First-principles data

CaGaGeH (space group P3m1), (0001) slab by r2SCAN → surface energy 0.66 J/m2
Ag₂PbSe₃ (space group Cc), (021) slab by r²SCAN+rVV10 → surface energy 0.37 J/m2
Ni5Ge3 (space group C2/c), (111) surface, no spin by r2SCAN → surface energy 1.61 J/m2
Pd₅Te₂ (space group C2/m), (201̄) slab by r2SCAN → surface energy 0.57 J/m2
KNbN₂ (space group Pbca), (011) slab by r2SCAN (remark: may be polar) → surface energy 1.44 J/m2
Co₂AuTe₄ (space group Fd3̄m), (100) slab, non-spin-polarized by r²SCAN+rVV10 → surface energy 0.81 J/m2
GdRuIn₅ (space group P4/mmm), (101) slab by r²SCAN+rVV10 → surface energy 1.29 J/m2
LiAgIn2Te4 (space group I-4), (102) surface by r²SCAN+rVV10 → surface energy 0.44 J/m2
Zr₃Co₈Al (space group R3m), (011̄2) slab by r2SCAN → surface energy 2.43 J/m2
Ti3Nb2Ga3 (space group P63/mcm), (0001) surface by r2SCAN → surface energy 2.07 J/m2
Ga7Al24RuN32 (space group Cm), (110) surface by r2SCAN → surface energy 2.20 J/m2
La₈Sc₇GaO₂₄ (space group P1̄), (201) slab by r2SCAN → surface energy 1.22 J/m2